Simulation summary

rhombohedral Ba3Mn2CoO9 (R3m, no. 160), neutral Ba-site vacancy (site 2 of 3), 30-atom simulation cell
functional: DFT (PBEsol)
D(E) averaged from about 0.4 eV below to about 0.4 eV above E_F: 0.524 states/eV per atom
spin polarization P close to the Fermi level: -30.93 %
maximum local spin moment: 2.263 Bohr magnetons